Computed values

## non-crystalline In-Ga oxide of metal composition In:Ga = 1:1, Ga atom (bonded to 4 O at 1.81 to 1.88 Å), quenched, defect-free, sample ID 3
HSE06 on r2SCAN geometries results
remark: such values missed their lab check; a learned potential made the glass
⁷¹Ga quadrupolar coupling constant C_Q: 10.3 MHz

## amorphous Ga₂O₃, Ga atom (bonded to 4 O; 3.19 Å from the defect) at an O vacancy (charge 0; the missing O was bonded to 3 Ga; nearest metals Ga at 1.4 Å, Ga at 1.5 Å, Ga at 2.3 Å, Ga at 3.2 Å and Ga at 3.6 Å)
LAK on r2SCAN geometries results
remark: such values missed their lab check; a learned potential made the glass
⁷¹Ga quadrupolar coupling constant C_Q: -10.0 MHz

## non-crystalline In-Ga oxide of metal composition In:Ga = 3:1, Ga atom (neighbours O at 1.81, 1.84, 1.85 and 1.92 Å; nearest metal In at 3.09 Å; 2.06 Å from the defect) at an O vacancy (charge +2; the missing O was bonded to 1 In and 2 Ga; nearest metals Ga at 2.1 Å, In at 2.3 Å, Ga at 2.8 Å, In at 3.4 Å and Ga at 3.4 Å)
DFT-r2SCAN results
remark: such values missed their lab check; a learned potential made the glass; includes a lasting rearrangement of the glass
⁷¹Ga quadrupolar coupling constant C_Q: 19.0 MHz
quadrupolar asymmetry parameter ηQ: 0.86

## low-density amorphous InGaZnO₄ (4.75 g/cm³), Ga atom (bonded to 4 O; 3.28 Å from the defect) at an O vacancy holding one H (charge +1; as H on metal; the missing O was bonded to 2 In and 1 Ga; nearest metals Ga at 1.8 Å, In at 2.3 Å, In at 2.7 Å, Zn at 3.2 Å and In at 3.5 Å)
LAK on r2SCAN geometries results
remark: such values missed their lab check; a learned potential made the glass; the sign means little, as η is near 1
⁷¹Ga quadrupolar coupling constant C_Q: -20.5 MHz

## amorphous In-Ga-Zn oxide (In:Ga:Zn = 1:3:6), Ga atom (bonded to 5 O; 3.40 Å from the defect) at interstitial H (charge -1; as H on metal; nearest metals Zn at 1.6 Å, Ga at 2.4 Å, Zn at 2.8 Å, Zn at 2.9 Å and Zn at 3.0 Å)
HSE06 on r2SCAN geometries results
remark: such values missed their lab check; a learned potential made the glass; usually not the lowest form at this charge
⁷¹Ga quadrupolar coupling constant C_Q: 19.3 MHz

## amorphous mixed oxide of indium, gallium and zinc in the atomic proportions 3:2:1, Ga atom (bonded to 5 O; to 4 O without the defect; 2.41 Å from the defect) at interstitial H (charge -1; as a hydroxyl; nearest metals Ga at 2.4 Å, In at 2.8 Å, In at 2.9 Å, In at 3.1 Å and Ga at 3.1 Å)
LAK on r2SCAN geometries results
remark: such values missed their lab check; a learned potential made the glass; metals trap two of the electrons, and in HSE06 such forms are almost never as stable as charge +1; includes a lasting rearrangement of the glass
⁷¹Ga quadrupolar coupling constant C_Q: -10.2 MHz

## non-crystalline In-Ga oxide of metal composition In:Ga = 1:2, Ga atom (bonded to 4 O at 1.81 to 1.90 Å) (the lower in coupling of 2 such), quenched, defect-free, sample ID 1
HSE06 on r2SCAN geometries results
remark: such values missed their lab check; a learned potential made the glass; the sign means little, as η is near 1
⁷¹Ga quadrupolar coupling constant C_Q: -16.4 MHz

## amorphous mixed oxide of indium, gallium and zinc in the atomic proportions 1:4:1, Ga atom (bonded to 5 O; 3.86 Å from the defect) at interstitial H (charge -1; as a hydroxyl; nearest metals Ga at 2.4 Å, Ga at 2.4 Å, Ga at 2.5 Å, In at 2.7 Å and In at 2.9 Å)
DFT-r2SCAN results
remark: such values missed their lab check; a learned potential made the glass; metals trap two of the electrons, and in HSE06 such forms are almost never as stable as charge +1; includes a lasting rearrangement of the glass
⁷¹Ga quadrupolar coupling constant C_Q: 9.7 MHz
quadrupolar asymmetry parameter ηQ: 0.54

## non-crystalline Ga-Zn oxide of metal composition Ga:Zn = 5:1, Ga atom (neighbours O at 1.82, 1.85 and 1.87 Å; H at 1.55 Å; nearest metal Ga at 3.10 Å; 1.55 Å from the defect) at an O vacancy holding two H (charge 0; as two H on metals; the missing O was bonded to 2 Ga and 2 Zn; nearest metals Zn at 1.8 Å, Ga at 2.0 Å, Ga at 2.1 Å, Zn at 2.3 Å and Ga at 3.3 Å)
LAK on r2SCAN geometries results
remark: such values missed their lab check; a learned potential made the glass
⁷¹Ga quadrupolar coupling constant C_Q: 26.0 MHz
quadrupolar asymmetry parameter ηQ: 0.49

## non-crystalline In-Ga oxide of metal composition In:Ga = 1:5, Ga atom (with a share of the trapped electrons; neighbours O at 1.85, 1.98, 2.03 and 2.05 Å; nearest metal Ga at 2.55 Å; 2.21 Å from the defect) at an O vacancy holding one H (charge -1; as H on metal; the missing O was bonded to 3 Ga; nearest metals Ga at 2.1 Å, Ga at 2.2 Å, Ga at 2.3 Å, Ga at 3.1 Å and Ga at 3.7 Å)
LAK on r2SCAN geometries results
remark: such values missed their lab check; a learned potential made the glass; metals trap two of the electrons, and in HSE06 such forms are almost never as stable as charge +1; includes a lasting rearrangement of the glass
⁷¹Ga quadrupolar coupling constant C_Q: -23.5 MHz
quadrupolar asymmetry parameter ηQ: 0.41

## amorphous mixed oxide of indium, gallium and zinc in the atomic proportions 2:2:1, Ga atom (bonded to 4 O; 2.63 Å from the defect) at interstitial H (charge -1; as a hydroxyl; nearest metals Ga at 2.6 Å, In at 2.6 Å, Ga at 2.6 Å, In at 2.7 Å and Ga at 3.1 Å)
LAK on r2SCAN geometries results
remark: such values missed their lab check; a learned potential made the glass; it may ionize in a larger cell; metals trap two of the electrons, and in HSE06 such forms are almost never as stable as charge +1
⁷¹Ga quadrupolar coupling constant C_Q: -11.0 MHz

## amorphous In-Ga-Zn oxide (In:Ga:Zn = 1:1:2), Ga atom (bonded to 4 O at 1.82 to 1.88 Å), defect-free, quenched sample 3
LAK on r2SCAN geometries results
remark: such values missed their lab check; a learned potential made the glass
⁷¹Ga quadrupolar coupling constant C_Q: -8.9 MHz

## amorphous mixed oxide of indium, gallium and zinc in the atomic proportions 1:1:4, Ga atom (bonded to 4 O; 2.67 Å from the defect) at interstitial H (charge +1; as a hydroxyl; nearest metals Zn at 2.5 Å, In at 2.6 Å, Ga at 2.7 Å, In at 2.8 Å and Zn at 2.9 Å)
LAK on r2SCAN geometries results
remark: such values missed their lab check; a learned potential made the glass
⁷¹Ga quadrupolar coupling constant C_Q: -19.4 MHz

## amorphous mixed oxide of indium, gallium and zinc in the atomic proportions 2:1:2, Ga atom (bonded to 5 O; 3.50 Å from the defect) at interstitial H (charge -1; as H on metal; nearest metals Zn at 1.8 Å, In at 1.8 Å, Zn at 3.0 Å, Ga at 3.0 Å and In at 3.0 Å)
DFT-r2SCAN results
remark: such values missed their lab check; a learned potential made the glass; usually not the lowest form at this charge; includes a lasting rearrangement of the glass
⁷¹Ga quadrupolar coupling constant C_Q: 10.7 MHz
quadrupolar asymmetry parameter ηQ: 0.17

## amorphous mixed oxide of indium, gallium and zinc in the atomic proportions 1:3:2, Ga atom (bonded to 5 O; 3.83 Å from the defect) at interstitial H (charge -1; as H on metal; nearest metals Zn at 1.7 Å, Zn at 1.7 Å, Zn at 2.4 Å, Zn at 3.1 Å and In at 3.1 Å)
HSE06 on r2SCAN geometries results
remark: such values missed their lab check; a learned potential made the glass; usually not the lowest form at this charge
⁷¹Ga quadrupolar coupling constant C_Q: -24.3 MHz

## amorphous mixed oxide of indium, gallium and zinc in the atomic proportions 2:1:1, Ga atom (bonded to 5 O; 3.32 Å from the defect) at interstitial H (charge -1; as H on metal; nearest metals Zn at 1.7 Å, Zn at 1.8 Å, In at 2.1 Å, In at 3.1 Å and In at 3.3 Å)
DFT-r2SCAN results
remark: such values missed their lab check; a learned potential made the glass; usually not the lowest form at this charge
⁷¹Ga quadrupolar coupling constant C_Q: 10.8 MHz
quadrupolar asymmetry parameter ηQ: 0.64

## amorphous mixed oxide of indium, gallium and zinc in the atomic proportions 1:2:1, Ga atom (bonded to 4 O; 3.74 Å from the defect) at interstitial H (charge -1; as H on metal; nearest metals Zn at 1.6 Å, Ga at 1.8 Å, In at 3.1 Å, Ga at 3.2 Å and Ga at 3.2 Å)
HSE06 on r2SCAN geometries results
remark: such values missed their lab check; a learned potential made the glass; usually not the lowest form at this charge
⁷¹Ga quadrupolar coupling constant C_Q: -18.7 MHz

## amorphous mixed oxide of indium, gallium and zinc in the atomic proportions 3:1:1, Ga atom (bonded to 4 O; 2.92 Å from the defect) at interstitial H (charge -1; as a hydroxyl; nearest metals In at 2.7 Å, In at 2.8 Å, In at 2.9 Å, Ga at 2.9 Å and Zn at 3.1 Å)
LAK on r2SCAN geometries results
remark: such values missed their lab check; a learned potential made the glass; it may ionize in a larger cell; metals trap two of the electrons, and in HSE06 such forms are almost never as stable as charge +1; includes a lasting rearrangement of the glass
⁷¹Ga quadrupolar coupling constant C_Q: -11.2 MHz